First-principles data

With PBEsol, we obtain for Zn₂Hg₂MgS₅ (R3m, No. 160) a formation energy of -0.67 eV atom⁻¹. With PET-MAD-S 1.6 (machine-learned potential), we obtain for Hg₅SSeTe₃ (R3m, No. 160) a formation energy of -0.20 eV atom⁻¹. With SCAN+rVV10, we obtain for Cs₂TeO₄ (I4̄2m, No. 121) a formation energy of -1.52 eV atom⁻¹. Calculations on Li₂Na₂Cs₄Te₃Se (Fmm2, No. 42) with optB88-vdW (remark: doubtful: it includes the strain energy of another functional's geometry) yield a formation energy of -1.16 eV atom⁻¹. Calculations on GaTi₂O (R3m, No. 160) with MACE-MPA-0 (machine-learned potential) yield a formation energy of -1.53 eV atom⁻¹. Calculations on SrAuP (P-6m2) with HSE06 yield a formation energy of -0.97 eV atom⁻¹. With HSE06, we obtain for SnZn₂AuSr (I4mm, No. 107) a formation energy of -0.45 eV atom⁻¹. Calculations on Mg3GeS4 (I-42m) with r²SCAN yield a formation energy of -1.19 eV atom⁻¹. Calculations on Sc₂GeTe (R3m, No. 160) with LDA yield a formation energy of -1.04 eV atom⁻¹. Calculations on Zr₂Si (P6₃/mmc, No. 194) with PBEsol yield a formation energy of -0.67 eV atom⁻¹. In experiments on Zr2Si (I4/mcm), the formation enthalpy is -210 kJ/mol (298 K). With LDA, we obtain for AlYO₃ perovskite (remark: doubtful: it includes the strain energy of another functional's geometry) a formation energy of -3.73 eV atom⁻¹. Experimentally, AlYO3 (Pnma) has a formation enthalpy of -1813.4 kJ/mol (perovskite, 298 K). Calculations on InCd₂NaSe₂S₂ (Fmm2, No. 42) with r2SCAN+D3(BJ) (remark: doubtful: it includes the strain energy of another functional's geometry) yield a formation energy of -0.91 eV atom⁻¹.